Calculated properties

Iron incorporated on the titanium sublattice in anatase TiO2 (charge +1, spin 3/2, about D2d symmetry, nucleus: O with 3 Ti at 1.88 to 1.99 Å, 4.21 Å from the atom with the most spin, mean of 4 alike) was studied in DD-PBE0 on HSE06 geometries (remark: a lower, rearranged state exists), where its ¹⁷O isotropic hyperfine coupling constant equals 0.18 MHz, its anisotropic part b of the ¹⁷O hyperfine interaction (A∥ = a_iso + 2b) equals 0.27 MHz, its quadrupolar coupling constant χ of oxygen-17 equals -1.49 MHz and its net unpaired spin inside the atomic Voronoi polyhedron equals -0.005 electrons.